Simulation summary

In₅AlN₄AsP in #8
functional: DFT (PBE)
density ρ: 5.774 g/cm³
mean nearest-neighbour distance: 2.180 Å
length of lattice vector a: 13.96 Å
b lattice parameter: 3.651 Å
cell length c: 8.957 Å
angle between the a and c axes of the conventional cell: 106.0 °

Ti₃Co₂NiGe₃ in #38
functional: DFT (PBE)
density ρ: 7.156 g/cm³
mean nearest-neighbour distance: 2.470 Å
length of lattice vector a: 3.739 Å
b lattice parameter: 10.70 Å
cell length c: 6.241 Å
mean Ge–neighbor distance (9 nearest neighbors): 2.531 Å

AsP in #160
functional: r2SCAN+D3(BJ)
density ρ: 4.692 g/cm³
mean nearest-neighbour distance: 2.412 Å
mean As–neighbor distance (3 nearest neighbors): 2.412 Å
mean P–neighbor distance (3 nearest neighbors): 2.412 Å

Mg3ZnHg2O6 in C2
functional: DFT (PBEsol)
density ρ: 6.519 g/cm³
mean nearest-neighbour distance: 2.018 Å
length of lattice vector a: 10.54 Å
b lattice parameter: 4.789 Å
cell length c: 6.716 Å
angle between the a and c axes of the conventional cell: 107.2 °